compound, space group, case, method, remark, result, measured
Co2Ni2GeSi3, "Fmm2, orthorhombic", -, HISS, -, calculated E_gap 0.00 eV, -
AlIn2Si3C3N3, "P31m, trigonal", -, HSE06, -, harmonic average of the effective mass of holes over crystal directions 0.488 m_0; formation energy referenced to the P3m1 phases of AlSiCN and InSiCN -11.20 meV atom⁻¹, -
zirconium nickel boride (ZrNi5B2), "Immm, orthorhombic", "(100) surface, t_film = 8.4 Å", r²SCAN, -, work function 4.43 eV, -
titanium iridium germanide (Ti2IrGe2), "P4/mnc, tetragonal", -, PET-OMat-S (machine-learned potential), -, Hill shear modulus 72.91 GPa; Hill-averaged Young's modulus 187.7 GPa; elastic stiffness constant C11 274.9 GPa; elastic stiffness constant C12 119.7 GPa; elastic stiffness constant C13 103.6 GPa; elastic stiffness constant C33 167.2 GPa, -
PdPt3Cu4, Im-3m, -, r²SCAN, -, crystallographic density D_x 14.72 g/cm3; ⟨d_NN⟩ 2.588 Å; unit-cell edge length a 5.976 Å; mean bond length at the Pd site for 8-fold coordination 2.588 Å; mean bond length at the Pt site for 8-fold coordination 2.588 Å, -
intermetallic Y4RhNi, "C2/c, monoclinic", "(001) surface, t_film = 10.1 Å", PBEsol, -, work function 3.03 eV, -
lanthanum zinc iridium oxide (La2ZnIrO6), "P2_1/c, monoclinic", "(010) surface, t_film = 5.7 Å", r²SCAN+D3(BJ), -, net magnetization 0.10 μB per atom, -
wurtzite AlAs, P63mc, -, r²SCAN, -, unit-cell edge length a 4.004 Å; unit cell dimension c 6.587 Å; crystallographic density D_x 3.700 g/cm3; ⟨d_NN⟩ 2.456 Å; shortest interatomic distance 2.456 Å, AlAs (F-43m): density 3.73 g/cm³ (300 K)
intermetallic Au2Ag3, "R-3m, rhombohedral", "(0001) surface, t_film = 11.8 Å", r²SCAN, -, work function 4.55 eV, -
Hf4V4SiGe3, "Amm2, orthorhombic", -, MACE-MPA-0 (machine-learned potential), -, highest Γ-point phonon frequency of the simulation cell 344.0 cm-1; formation energy referenced to the I4/mmm phases of HfVGe and HfVSi -1.421 meV atom⁻¹, -
clinopyroxene NaFeGe2O6, -, "neutral point defect V_O (2-fold site), simulation box of 40 atoms", PBEsol+DMFT, not the ground state, maximum dynamically screened moment of a d shell in the paramagnetic state 4.732 μ_B; largest instantaneous d-shell moment m_inst 4.758 μ_B, -
intermetallic ScRu2Bi, "Fm-3m, cubic", -, PBEsol, -, heat of formation -0.29 eV atom⁻¹, -
Hf2PdH2, I4/mmm, "neutral Pd vacancy, 25-atom cell", optB88-vdW, -, DOS within ~0.4 eV of E_F 0.582 states/eV per atom, -
titanium tin sulfide (TiSnS4), "P2_1/c, monoclinic", "(001) surface, t_film = 6.1 Å", LDA, "doubtful: the cells may differ in a second way, such as a distortion that only some of them made, so their differences needn't come from the stated change", VBM depth below vacuum 5.41 eV, -
HfZr3S4Se4, "P3m1, trigonal", "neutral point defect V_S (next to 1 Hf and 2 Zr), simulation box of 36 atoms", HSE06+D3(BJ), -, calculated largest energy gap near the Fermi level 1.548 eV; calculated ε(lowest unoccupied) − ε(highest occupied) 0.000 eV, -
TiAu2, I4/mmm, "Sn substituting for Ti, 11.1% Sn", r²SCAN, -, DOS within ~0.4 eV of E_F 0.528 states/eV per atom; DOS spin polarization near E_F 38.63 %; net μ_spin per cell 4.593 μ_B; largest atomic spin magnetic moment 0.560 μ_B, -
Lu2AlNbO7, Cm, "neutral Lu vacancy, 33-atom cell", r²SCAN, -, largest atomic spin magnetic moment 0.715 μ_B, -
lithium rhodium gallium oxide (LiRh4GaO8), "F-43m, cubic", "neutral point defect Rh_Ga, pure-element reservoirs, 56-atom supercell", PBEsol, -, formation energy 4.08 eV, -
lutetium iron silicide (LuFe2Si2), "I4/mmm, tetragonal", "(100) surface, t_film = 3.9 Å", PBEsol, -, work function 4.42 eV, -
zirconium vanadium telluride (Zr2VTe6), -, "neutral point defect v_Te (next to 3 Zr) in a sheet, simulation box of 27 atoms", PBEsol, -, geometric thickness (center to center of the outermost atoms) 3.747 Å; average outward displacement of the defect's nearest neighbors 0.256 Å; largest displacement of a host atom 0.333 Å, -
Ge6C, "R3m, rhombohedral", "neutral point defect C_i, 42-atom cell, C-rich growth conditions", r²SCAN, -, formation energy 0.97 eV, -
barium platinum tin germanide (Ba2Pt6SnGe), "C2/m, monoclinic", "neutral point defect Pt_i, simulation box of 30 atoms", r²SCAN, -, DOS within ~0.4 eV of E_F 0.355 states/eV per atom, -
intermetallic Fe2Co2PtNi, "P-3m1, trigonal", "(11-20) surface, t_film = 8.1 Å", HISS, -, work function 4.43 eV, -
sodium ruthenium lead oxide (NaRuPb2O6), "P2_1/c, monoclinic", -, PBEsol+DMFT, -, maximum dynamically screened moment of a d shell in the paramagnetic state 1.041 μ_B; largest instantaneous d-shell moment m_inst 1.852 μ_B, -
yttrium ruthenium iron silicide (Y2RuFeSi2), "P-4m2, tetragonal", "point defect Ge_Si, 1 in every 8 substituted", PBEsol, -, substitution energy E_sub 0.35 eV, -
lanthanum lutetium scandium oxide (LaLuSc2O6), "Imm2, orthorhombic", "point defect Mg_Sc, 1 in every 6 substituted", PBEsol, "doubtful: the moment doesn't fit the electron count, so bands are partly filled on this k-mesh", net μ_spin per cell 0.706 μ_B; largest atomic spin magnetic moment 0.138 μ_B, -
BaCa2Ag3O6, C2/m, -, r²SCAN-L, -, V/N 14.7 A^3/atom, -
hafnium aluminum boride (Hf2AlB6), "P6/mmm, hexagonal", -, LDA, -, DOS within ~0.2 eV of E_F 0.145 states/eV per atom, -
Ag6Te2Se6BrCl, "R3m, rhombohedral", -, PET-OMAD-S (machine-learned potential), -, V/N 27.2 A^3/atom, -
TiGeO4, I41md, "Ga substituting for Ge, 1 in 8", HSE06, -, calculated largest energy gap near the Fermi level 3.057 eV; calculated ε(lowest unoccupied) − ε(highest occupied) 0.000 eV, -
Cs3RbBr4F4, "Amm2, orthorhombic", -, LAK, doubtful: it includes the strain energy of another functional's geometry, formation energy referenced to the I4/mmm phases of RbBrF and CsBrF 7.123 meV atom⁻¹, -
MgZn2S2Se, "Cm, monoclinic", "neutral point defect S_Se, simulation box of 36 atoms", DD-r²SCANH, -, calculated largest energy gap near the Fermi level 3.951 eV; calculated ε(lowest unoccupied) − ε(highest occupied) 3.951 eV, -